According to PBEsol on r2SCAN geometries, Rh dissolved in Ti$_{2}$N (dititanium nitride) (space group P4$_{2}$/mnm) (chemical-potential range limited by precipitation of the pure elements or by vacancies forming spontaneously, without other compounds as competing phases) (remark: the same calculation in r2SCAN missed its lab check) has a Ti-rich equilibrium activation enthalpy of diffusion via V_Ti, with its most stable site as the zero of energy of 5.85 eV and an activation energy for Ti-vacancy-mediated diffusion at equilibrium under N-rich conditions, referenced to the most stable site of 3.64 eV.
According to r2SCAN meta-GGA, dissolved Zn in RuTi (space group Pm-3m) (rich limits set by the pure elements or spontaneous vacancies, ignoring other compounds) (remark: this method missed its lab check; may not be converged with the cell's size; this route is in doubt) has an activation energy for Ti-vacancy-mediated diffusion at equilibrium under Ru-rich conditions, referenced to the most stable site of 5.09 eV and a Ti-rich equilibrium activation enthalpy of diffusion via V_Ti, with its most stable site as the zero of energy of 7.97 eV.